| Formula | Symmetry | Case | Method | Remark | Result | measured |
|---|---|---|---|---|---|---|
| Ni2MnPt6Fe3 | C2/m, no. 12 | - | PBEsol+DMFT | not the ground state | largest lasting moment of a d shell in the paramagnet 3.804 μB; largest instantaneous moment of a d shell 3.929 μB | - |
| GaIn2Zr | P4/mmm, no. 123 | neutral missing In atom (v_In), 32-atom supercell | LDA | - | density of states within about 0.4 eV of the Fermi level 0.478 states/eV per atom | - |
| Ge4Se7O | P1, no. 1 | - | evGW@r²SCAN | - | calculated band gap 2.83 eV | - |
| strontium tungstate | P2/c, no. 13 | - | LDA | doubtful: it includes the strain energy of another functional's geometry | energy of formation -2.94 eV per atom | SrWO4 (I41/a): formation enthalpy -398.3 kcal/mol (298 K) |